Computed values

* reaction Zr(CH3O)(MeCp)2(CH3)* → Zr(CH3O)(MeCp)2* + CH3* on Si-terminated ZrSi2(021) (axes c < a < b): optB88-vdW//rev-vdW-DF2 (remark: this method puts whole depositions too far uphill) reaction energy (each species adsorbed separately) -1.10 eV
* non-crystalline In2O3, O atom (bonded to 4 In; 3.07 Å from the defect) at an O vacancy (charge 0; the missing O was bonded to 4 In; nearest metals In at 2.0 Å, In at 2.2 Å, In at 2.5 Å, In at 2.5 Å and In at 3.4 Å): DFT-r2SCAN (remark: such values missed their lab check; a learned potential made the glass; it may ionize in a larger cell) quadrupole coupling C_Q of ¹⁷O 1.33 MHz, field-gradient asymmetry η 0.49